crystal, space group, case, theory, remark, result
amorphous Si3N4 with surface densities of 4.3 NH2 and 4.3 NH per nm², -, "reaction [C2H3O2]* + Mo(MeCp)(CO)2(NO) → [C2H3O2]Mo(MeCp)(CO)(NO)* + CO (Mo(MeCp)(CO)2(NO) = dicarbonyl(methylcyclopentadienyl)(nitrosyl)molybdenum) at a full inhibitor layer of acetic acid (bound by AcOH + NH2* → C2H3O2* + NH3; 4.3 per nm²), less one molecule per cell,, 10 Pa gas pressure, 1.16 nm² cell", transition-state theory on r2SCAN+rVV10, not checked against measurements; its edge-sharing tetrahedra may be unusually reactive; one patch of a glass that a learned potential made; the slab has a lower form; with estimated vibrations, Arrhenius activation energy of the reaction from the adsorbed state (250 °C) 1.64 eV; log10 of the prefactor of the reaction from the adsorbed state in s⁻¹ (250 °C) 13.0; log10 of the rate constant of the reaction from the adsorbed state in s⁻¹ (250 °C) -2.8; log10 of the reverse rate constant in s⁻¹ (250 °C) 8.3; Arrhenius activation energy of desorption of the gaseous product (250 °C) 0.21 eV; log10 of the prefactor of desorption of the gaseous product in s⁻¹ (250 °C) 13.8
"I-covered Al(110) at a coverage of 4.4 I atoms/nm², starting from the clean surface", -, "reaction I(g) → I(surface), 0.90 nm² surface cell", RPBE//r2SCAN+rVV10, r2SCAN+rVV10 missed its lab check, mean reaction energy (from zero up to this coverage) -2.26 eV
gas-phase dissociative ionization e⁻ + GeHMeCl2 → GeHMeCl⁺ + Cl + 2 e⁻, -, -, B2GP-PLYP-D3(BJ)//ωB97X-D3(BJ), not checked against measurements, thermochemical threshold energy at 0 K 11.54 eV
the gas-phase dissociation BCl2(OPh)⁻ → BCl(OPh)⁻ + Cl, -, -, ωB97M-V//ωB97X-D3(BJ), not checked against measurements, dissociation energy at 0 K 3.99 eV
"In2O3 (cubic, Ia-3) with 6.25% Ti occupancy of the In sublattice (1.9×10²¹ cm⁻³)", -, "ordered array of neutral impurities, 6 nearest-neighbor O, pure host's r2SCAN lattice, local symmetry 2, spin-orbit coupling neglected", HSE06 on r2SCAN geometries, "not checked against measurements; another form is close in energy, and other methods may prefer it", Fermi level above the conduction band edge 1.569 eV
α-cristobalite SiO2(101) with 4.9 single silanols per nm², -, "Mo atom (in Cl3H3MoN2; bonded to N and 3 Cl, and to O of the surface) of the adsorbed product of the step O-MoCl4* + N2H4 → O-MoCl3(NHNH2)* + HCl (earlier: MoCl5 binds at O-H and loses Cl as HCl), coverage 0.61 per nm²", r2SCAN+rVV10, the product may have lower forms, bond length Mo-N 1.97 Å; shortest bond length Mo-Cl 2.26 Å; longest bond length Mo-Cl 2.43 Å; bond length Mo-O (to the surface) 1.86 Å; height above the adsorbate-free surface's top heavy atom 1.4 Å
Ni3Sn, Pmmn, cell chosen so that a < b, r2SCAN + SOC + Boltzmann transport, the same calculation in r2SCAN missed its lab check, "electron mean free path at 295 K, as ρλ over the phonon-limited resistivity (along a) 12.5 nm; electron mean free path at 295 K, as ρλ over the phonon-limited resistivity (along b) 13.5 nm; electron mean free path at 295 K, as ρλ over the phonon-limited resistivity (along c) 12.5 nm; current-weighted electron mean free path at 295 K (along a) 13.4 nm; current-weighted electron mean free path at 295 K (along b) 14.1 nm; current-weighted electron mean free path at 295 K (along c) 13.4 nm"
water-induced splitting of the Si–N linkage of Si(NH2)3-N(SiH3)2 (a molecular model of silicon nitride) in aqueous media, -, "in neat water with 3 additional explicit waters, associative route", ωB97M-V/SMD//B3LYP-D4, "this method missed its lab check; in ωB97M-V/SMD it lies below a neighboring minimum, so is no barrier from that side", "Gibbs energy of the second transition state relative to the separated reactants (H transfer, 25 °C) 52.7 kJ/mol"
bare Mo(110), -, "In atom (bonded to 4 Mo of the surface) of reacted InCl3 (split into In (on Mo) and 3 × Cl (on Mo)), coverage 0.89 per nm²", r2SCAN ΔSCF on r2SCAN+rVV10 geometries, "its lab check passed, but had no case like this; its calibration, in a metal, may not carry over; other products may be lower", "core-level In 3d5/2 binding energy (from the Fermi level, calibrated to one measured line) 443.20 eV"
amorphous In-Ga-Zn oxide (In:Ga:Zn = 10:1:1), -, "O atom (bonded to 3 In and 1 Ga at 1.91 to 2.47 Å), defect-free, quenched sample 2", r2SCAN, such values missed their lab check; a learned potential made the glass, quadrupole coupling C_Q of ¹⁷O 2.37 MHz; field-gradient asymmetry η 0.74
reaction Ru(PhEt)(chd)* + O* → Ru(cyclo[C(CHCH3)CHCHCHCHCH])(chd)* + OH* on Ru(0001) precovered with 7.5 O per nm², -, "1.59 nm² cell, PhEt: ethylbenzene, chd: 1,3-cyclohexadiene", harmonic transition-state theory on optB88-vdW//rev-vdW-DF2, "the same calculation in rev-vdW-DF2 missed its lab check on clean surfaces' barriers; may be too fast, as any rise to the separated fragments isn't counted", "log10 of the forward rate constant in s⁻¹ (200 °C, per site at unit coverages) 1.0; log10 of the forward rate constant in s⁻¹ (300 °C, per site at unit coverages) 3.3; log10 of the forward rate constant in s⁻¹ (400 °C, per site at unit coverages) 4.9"
gaseous NHCl2, -, name: dichloroamine, PBE0-D3(BJ)//ωB97X-D3(BJ), not checked against measurements, adiabatic ionization energy 9.34 eV; adiabatic electron affinity (the anion is in loosely held pieces) 2.32 eV; anion vertical detachment energy (the anion is in loosely held pieces) 4.14 eV
copper dialuminide, I4/mcm, substitutional Pd on the Cu site (PdCu), PBEsol + defect scattering theory, not checked against measurements, residual resistivity in the dilute limit (averaged over directions) 1.17 μΩ cm per at.%
low-density a-InGaZnO4 model with ρ = 5.24 g·cm⁻³, -, "Ga atom (neighbours O at 1.83, 1.83 and 1.87 Å; H at 1.62 Å; nearest metal Ga at 3.03 Å; 1.62 Å from the defect) at an O vacancy holding one H (charge -1; as H on metal; the missing O was bonded to 2 In and 1 Ga; nearest metals Ga at 1.8 Å, In at 2.2 Å, In at 2.5 Å, Ga at 3.2 Å and In at 3.5 Å)", r2SCAN, "not checked against measurements; a learned potential made the glass; metals trap two of the electrons, and in HSE06 such forms are almost never as stable as charge +1; includes a lasting rearrangement of the glass; without the cell's charged background, about 0.2 eV higher per unit of positive charge; with the core hole its sign may differ", initial-state Ga 1s binding-energy shift (relative to its element's mean in the defect-free film) 0.31 eV; initial-state Ga 1s binding-energy shift (relative to the same atom without the defect) 0.50 eV
aqueous [VO(NH3)(H2O)4]²⁺, -, "octahedral, doublet", ωB97M-V/SMD//B3LYP-D4 with no outer waters, -, intrinsic atomic orbital charge on V 1.43 e; intrinsic atomic orbital charge on the ammonia ligand 0.28 e; mean intrinsic atomic orbital charge per water ligand 0.18 e; intrinsic atomic orbital charge on the oxo ligand -0.45 e; intrinsic atomic orbital charge on the most positive H 0.453 e; spin population on V 1.16
an isolated pair of neutral Si and Rb atoms, -, "lowest electronic state found, classical scattering by the repulsive part of the potential, Si striking Rb at rest, by laboratory energy", scalar-relativistic r2SCAN, not checked against measurements, nuclear stopping cross section (at 133 eV) 197 eV Å²; nuclear stopping cross section (at 399 eV) 329 eV Å²; nuclear stopping cross section (at 1329 eV) 522 eV Å²; nuclear stopping cross section (at 3986 eV) 726 eV Å²